monoclinic HfO2, pair made of a S dopant on an O site and a W dopant on a Hf site, charge +2, on the O site with 3 Hf at 2.04 to 2.14 Å, atom: W with 6 O at 1.87 to 2.17 Å and 1 S at 2.28 Å, part of the defect; r2SCAN ΔSCF (remark: such values missed their lab check, which had only other elements); core-level W 4f binding-energy shift (relative to W on Hf's site at charge +2): -0.57 eV; initial-state part of the W 4f shift (relative to W on Hf's site at charge +2): -0.40 eV; final-state (screening) part of the W 4f shift (relative to W on Hf's site at charge +2): -0.17 eV
amorphous SiO2 between W(110) electrodes with 1.8 more O per nm², W atom (bonded to 1 O at 2.16 Å and 8 W at 2.63 to 3.20 Å; 3.2 Å from the defect's centre; in the electrode's outer plane) at a W vacancy (in the electrode's outer plane) in a stack; r2SCAN ΔSCF (remark: atoms' shifts narrowly missed their lab check; one small model of the interface; the stack has a lower, rebuilt form); core-level W 4f binding-energy shift (relative to the same atom without the defect): -0.16 eV
ordered Hf0.5Zr0.5O2 (Pc), pair made of a W dopant on a Hf site and an Y dopant on a Zr site, polar orthorhombic phase, Hf and Zr in alternate (001) planes, charge +1, atom: W with 7 O at 1.84 to 2.24 Å, part of the defect; PBEsol ΔSCF on r2SCAN geometries (remark: such values missed their lab check, which had only other elements); core-level W 4f binding-energy shift (relative to W on Hf's site at charge +2): -0.20 eV